DFT results

compound  symmetry  case  theory  remark  top zone-centre optical mode [1/cm]
LaSc2In3  P4/mmm  -  DFT-PBEsol  without LO-TO splitting  197
Rb2ZnI3Cl  Immm  -  SevenNet-l3i5 (machine-learned potential)  without LO-TO splitting  112
Hf2ZrN  Immm  -  DFT-HSE06  without LO-TO splitting  570
ordered LaHg0.75Zn0.25  P4/mmm  at a pressure of 8 GPa  HISS  without LO-TO splitting  148